| Crystal | Space group | expt. | Functional | R2SCAN gap without the coupling [eV] |
|---|---|---|---|---|
| RhSnS | P21/c | - | r²SCAN | 0.25 |
| TaHgCsCl6 | P312, No. 149 | - | r²SCAN | 1.80 |
| BaCdOTe | P63mc | - | r²SCAN | 2.18 |
| WLaO4Br | C2/m, No. 12 | - | r²SCAN | 3.01 |
| RbTaCl6 | R-3m | - | r²SCAN | 2.73 |
| Cs6RaBr8 | R-3 | - | r²SCAN | 4.77 |
| Sn2WO5 | P21/c | - | r²SCAN | 2.23 |
| ScTeBr | Pmmn | - | r²SCAN | 0.81 |
| K2PbBeBr6 | R3 | - | r²SCAN | 4.20 |
| AlAuTe2 | Cc, No. 9 | - | r²SCAN | 1.20 |
| NbPaK2O6 | P4mm, No. 99 | - | r²SCAN | 3.41 |
| GeS | Imm2 | GeS (Pnma): band gap = 1.7 eV (approximate value) | r²SCAN | 0.50 |
| BaN2H6S2 | P-1, No. 2 | - | r²SCAN | 2.22 |
| GaLa2N3 | C2/c, No. 15 | - | r²SCAN | 2.08 |
| Ca3Ce2ZrN6 | C2/m | - | r²SCAN | 1.58 |
| CdSb2 | P43212 | - | r²SCAN | 0.90 |